Simulation summary

## hydroxylated α-Al$_{2}$O$_{3}$(0001) with a bridging OH density of 15.3 nm⁻², gain peak (mostly the O-H stretch of hydrogen-bonded OH bonded to two Al; the higher in wavenumber of 2 such) in the infrared difference spectrum (after less before, reacting groups only, field normal to the surface, 20 cm-1 line width) of the step O-H* + Hf(MeCp)2Me(OMe) → O-Hf(MeCp)2(OMe)* + CH4, cell area 1.4 nm²
r²SCAN+rVV10 results
remark: not checked against measurements; the product may have lower forms
increase in infrared intensity per cell (equivalent single line of the same height): 140 km/mol

## gas-phase reaction ZrCl2(NH2)2 → ZrCl2(NH2) + NH2
ωB97M(2)//PBE0-D3(BJ) results
remark: not checked against measurements
DH_298 (bond dissociation enthalpy): 414.4 kJ mol⁻¹